{"compound": "electron-induced heterolytic cleavage CF3O → COF2⁺ + F⁻ in the gas phase", "system": "parent molecule: trifluoromethoxy radical", "method": "PBE0-D3(BJ)//ωB97X-D3(BJ)", "remark": "not checked against measurements", "thermochemical threshold at 0 K [eV]": 10.62}
{"compound": "gas-phase dissociative ionization e⁻ + Zn(Me-amd) → Zn + Me-amd⁺ (rearranged) + 2 e⁻", "system": "Me-amd: N,N'-dimethylacetamidinato", "method": "r²SCAN-D4//ωB97X-D3(BJ)", "remark": "not checked against measurements", "thermochemical threshold at 0 K [eV]": 9.50}
{"compound": "gas-phase dissociative electron attachment e⁻ + TaCl2(NMe2) → TaCl2 + NMe2⁻", "method": "B2GP-PLYP-D3(BJ)//ωB97X-D3(BJ)", "remark": "not checked against measurements; a ground state's spin is unsure", "thermochemical threshold at 0 K [eV]": 3.71}
{"compound": "gas-phase dissociative ionization e⁻ + AlH2(NMe3) → AlH2 + NMe3⁺ + 2 e⁻", "method": "ωB97M-V//ωB97X-D3(BJ)", "remark": "not checked against measurements", "thermochemical threshold at 0 K [eV]": 8.86}
{"compound": "gas-phase dissociative electron attachment e⁻ + As(iPr)Cl2 → As(iPr)Cl⁻ + Cl", "method": "ωB97M-V//ωB97X-D3(BJ)", "remark": "not checked against measurements", "thermochemical threshold at 0 K [eV]": 2.00}
{"compound": "gas-phase EI fragmentation H2S2 + e⁻ → [SH]⁺ + SH + 2e⁻", "system": "parent molecule: disulfane", "method": "PBE0-D3(BJ)//ωB97X-D3(BJ)", "remark": "not checked against measurements", "thermochemical threshold at 0 K [eV]": 13.07}
{"compound": "the gas-phase dissociative electron attachment e⁻ + BH2(SMe) → BH(SMe) + H⁻", "method": "ωB97M-V//ωB97X-D3(BJ)", "remark": "not checked against measurements", "thermochemical threshold at 0 K [eV]": 3.69}
{"compound": "gas-phase electron-impact dissociative ionization MoF(NH2) + e⁻ → NH2⁺ + MoF + 2e⁻", "method": "ωB97M-V//ωB97X-D3(BJ)", "remark": "not checked against measurements", "thermochemical threshold at 0 K [eV]": 14.59}
{"compound": "the gas-phase dissociative ionization e⁻ + In(CH2SiMe3)Cl2 → In(CH2SiMe3)Cl⁺ + Cl + 2 e⁻", "method": "PBE0-D3(BJ)//ωB97X-D3(BJ)", "remark": "not checked against measurements", "thermochemical threshold at 0 K [eV]": 10.46}
{"compound": "gas-phase dissociative ionization e⁻ + SnH3Ph → SnH2Ph + H⁺ + 2 e⁻", "method": "r²SCAN-D4//ωB97X-D3(BJ)", "remark": "not checked against measurements", "thermochemical threshold at 0 K [eV]": 16.65}
{"compound": "gas-phase dissociative electron attachment e⁻ + 4-NCC6H4NH2 → C7H4N⁻ (SMILES N#Cc1cc[c]cc1) + NH2", "system": "parent molecule: 4-aminobenzonitrile", "method": "B2GP-PLYP-D3(BJ)//ωB97X-D3(BJ)", "remark": "not checked against measurements", "thermochemical threshold at 0 K [eV]": 2.76}
{"compound": "the gas-phase dissociative ionization e⁻ + CCl2BrI → CClBrI⁺ + Cl + 2 e⁻", "method": "CCSD(T)//ωB97X-D3(BJ)", "thermochemical threshold at 0 K [eV]": 10.60}
{"compound": "dissociative electron ionisation of an isolated CH2BrI molecule giving neutral CHBrI, H⁺ and 2 outgoing electrons", "method": "r²SCAN-D4//ωB97X-D3(BJ)", "thermochemical threshold at 0 K [eV]": 17.48}
{"compound": "the gas-phase ion-pair formation e⁻ + FeF2(CO)3 → FeF(CO)3⁺ + F⁻ + e⁻", "method": "r²SCAN-D4//ωB97X-D3(BJ)", "remark": "not checked against measurements", "thermochemical threshold at 0 K [eV]": 8.31}
{"compound": "dissociative electron ionisation of an isolated RuFCl molecule giving neutral RuF, Cl⁺ and 2 outgoing electrons", "method": "r²SCAN-D4//ωB97X-D3(BJ)", "remark": "not checked against measurements", "thermochemical threshold at 0 K [eV]": 17.53}
{"compound": "process e⁻ + CF3CF=CHF → CF3CFCH⁻ + F (DEA, gas phase)", "system": "parent molecule: (Z)-1,2,3,3,3-pentafluoropropene", "method": "ωB97M-V//ωB97X-D3(BJ)", "remark": "not checked against measurements", "thermochemical threshold at 0 K [eV]": 2.93}
{"compound": "the gas-phase dissociative ionization e⁻ + SbHBr → SbH + Br⁺ + 2 e⁻", "method": "CCSD(T)//ωB97X-D3(BJ)", "remark": "not checked against measurements", "thermochemical threshold at 0 K [eV]": 14.20}
{"compound": "gas-phase dissociative electron attachment e⁻ + ZrCp2 → ZrCp + Cp⁻", "method": "PBE0-D3(BJ)//ωB97X-D3(BJ)", "remark": "not checked against measurements; a ground state's spin is unsure", "thermochemical threshold at 0 K [eV]": 2.99}
{"compound": "e + SnF2 → F + SnF+ + 2e (dissociative ionization, gas phase)", "method": "B2GP-PLYP-D3(BJ)//ωB97X-D3(BJ)", "remark": "not checked against measurements", "thermochemical threshold at 0 K [eV]": 12.42}
{"compound": "the gas-phase dissociative ionization e⁻ + ZnH(tBu) → Zn(tBu)⁺ + H + 2 e⁻", "method": "ωB97M-V//ωB97X-D3(BJ)", "remark": "not checked against measurements", "thermochemical threshold at 0 K [eV]": 9.81}
{"compound": "gas-phase dissociative electron attachment e⁻ + In(SiMe3)Cl2 → In(SiMe3)Cl⁻ + Cl", "method": "r²SCAN-D4//ωB97X-D3(BJ)", "remark": "not checked against measurements", "thermochemical threshold at 0 K [eV]": 2.13}
{"compound": "gas-phase dissociative electron attachment e⁻ + Zr(OEt) → Zr⁻ + OEt", "method": "ωB97M-V//ωB97X-D3(BJ)", "remark": "not checked against measurements; an atom's spin-orbit lowering may be too small; a structure keeps a stray imaginary mode", "thermochemical threshold at 0 K [eV]": 4.42}
{"compound": "e + WHCl3 → H + WCl3+ + 2e (dissociative ionization, gas phase)", "method": "B2GP-PLYP-D3(BJ)//ωB97X-D3(BJ)", "remark": "not checked against measurements; a ground state's spin is unsure", "thermochemical threshold at 0 K [eV]": 10.93}
{"compound": "gas-phase dissociative electron attachment e⁻ + ZrEtCl2 → ZrCl2⁻ + C2H5", "method": "r²SCAN-D4//ωB97X-D3(BJ)", "remark": "not checked against measurements", "thermochemical threshold at 0 K [eV]": 1.52}
{"compound": "gas-phase dissociative ionization e⁻ + RhMe(CO) → Rh(CO) + CH3⁺ + 2 e⁻", "method": "B2GP-PLYP-D3(BJ)//ωB97X-D3(BJ)", "remark": "not checked against measurements", "thermochemical threshold at 0 K [eV]": 12.12}
{"compound": "the gas-phase dissociative ionization e⁻ + TiF4(NMe3) → TiF4⁺ + NMe3 + 2 e⁻", "method": "ωB97M-V//ωB97X-D3(BJ)", "remark": "not checked against measurements", "thermochemical threshold at 0 K [eV]": 15.34}
{"compound": "the gas-phase dissociative electron attachment e⁻ + AlFCl2 → AlFCl + Cl⁻", "method": "PBE0-D3(BJ)//ωB97X-D3(BJ)", "remark": "not checked against measurements", "thermochemical threshold at 0 K [eV]": 1.31}
{"compound": "gas-phase dissociative ionization e⁻ + SiH2F(NsBu2) → SiHF(NsBu2)⁺ + H + 2 e⁻", "method": "B2GP-PLYP-D3(BJ)//ωB97X-D3(BJ)", "remark": "not checked against measurements", "thermochemical threshold at 0 K [eV]": 10.01}
{"compound": "dissociative electron ionisation of an isolated WF3(NH2) molecule giving neutral WF2(NH2), F⁺ and 2 outgoing electrons", "method": "CCSD(T)//ωB97X-D3(BJ)", "remark": "not checked against measurements; a ground state's spin is unsure", "thermochemical threshold at 0 K [eV]": 22.56}
{"compound": "gas-phase dissociative ionization e⁻ + InH2(hmds) → InH2 + hmds⁺ (rearranged) + 2 e⁻", "system": "hmds: bis(trimethylsilyl)amido", "method": "B2GP-PLYP-D3(BJ)//ωB97X-D3(BJ)", "remark": "not checked against measurements", "thermochemical threshold at 0 K [eV]": 9.22}
{"compound": "the gas-phase dissociative ionization e⁻ + SiCl(NMe2)2 → SiCl(NMe2)⁺ + NMe2 + 2 e⁻", "method": "B2GP-PLYP-D3(BJ)//ωB97X-D3(BJ)", "remark": "not checked against measurements", "thermochemical threshold at 0 K [eV]": 10.43}
{"compound": "the gas-phase ion-pair formation e⁻ + Ge(OMe)3 → Ge(OMe)2⁻ + OCH3⁺ (rearranged) + e⁻", "method": "ωB97M-V//ωB97X-D3(BJ)", "remark": "not checked against measurements", "thermochemical threshold at 0 K [eV]": 8.36}